Calculated properties

Crystal; Symmetry; Functional; Remark; Bulk elastic modulus [GPa]
Ba3Ca3As4P2; R32; DFT (r2SCAN); -; 44
monoclinic Cs3Tl2GaO6; C2/m, No. 12; DFT-PBEsol; -; 88
MoNi2Cu; P4/mmm; DFT-PBEsol; -; 224
monoclinic MnSnSe4; P2/m, No. 10; rVV10; -; 36
monoclinic La6PtSe5; C2/m, No. 12; DFT-PBEsol; -; 75
CaEuFe4Si4; Cmmm; PET-OMat-S (machine-learned potential); -; 93
rhombohedral Pb3SnO6; R-3, No. 148; MACE-MPA-0 (machine-learned potential); -; 93
HfTaIr6; Fm-3m; DFT-PBEsol; -; 336
monoclinic LaY5C3Se3; Cm, No. 8; DFT-PBEsol; -; 100
cubic Sr3AlO; Pm-3m, No. 221; DFT-PBEsol; -; 43
rhombohedral Nb3V3CoRh; R3, No. 146; DFT (r2SCAN); -; 213
cubic MnRhCoGa; F-43m, No. 216; DFT-PBEsol; -; 215
monoclinic Ag4SiGeTe6; Cm, No. 8; SevenNet-0 (machine-learned potential); -; 37
Ca4Cd3Ag; Im-3m; hybrid DFT (HSE06); -; 32
orthorhombic Co2Ni3Al3; Amm2, No. 38; EAM (force field); doubtful: it relaxed to a cell whose proportions differ from the given one's by over 8%; 176
orthorhombic Ag2GeSSe2; Cmc21, No. 36; PET-OMat-S (machine-learned potential); -; 44
SrNi2P2; I4/mmm; MACE-MPA-0 (machine-learned potential); -; 53
cubic Ba2AuAs; Fm-3m, No. 225; PET-OMat-S (machine-learned potential); -; 34
RbCaVI2Cl4; C2; PET-OMat-S (machine-learned potential); -; 11
orthorhombic barium thioaluminate; Cccm, No. 66; PET-MAD-S 1.6 (machine-learned potential); -; 36
monoclinic Pb5CdSe6; C2/m, No. 12; MACE-MPA-0 (machine-learned potential); -; 43
tetragonal CaRhBi2; P4/nmm, No. 129; MACE-MPA-0 (machine-learned potential); -; 40
monoclinic LaSc3N2O3; Cm, No. 8; MACE-MPA-0+D3(BJ) (machine-learned potential); -; 112
monoclinic Zr5TiSn2; Pm, No. 6; PET-OMAD-S (machine-learned potential); -; 104
orthorhombic Ag2CuAl2; Imm2, No. 44; PET-OMat-S (machine-learned potential); doubtful: it relaxed to a cell whose proportions differ from the given one's by over 8%; 95
triclinic Ag4Ga4Se3S5; P1, No. 1; SevenNet-0 (machine-learned potential); -; 51
tetragonal Ti4RuAg; P4/mmm, No. 123; PET-OMAD-S (machine-learned potential); -; 131
monoclinic Ru3CuNiAl5; Pm, No. 6; PET-OMat-S (machine-learned potential); -; 169
cubic Rb2ReBr6; Fm-3m, No. 225; DFT (r2SCAN); not the ground state; 14
monoclinic FePd6Zn5; C2/m, No. 12; PET-OMat-S (machine-learned potential); -; 142
orthorhombic PtAg2Hg2Cu3; Pmmm, No. 47; DFT-PBEsol; -; 142
trigonal TiTaW; P3m1, No. 156; EAM (force field); -; 175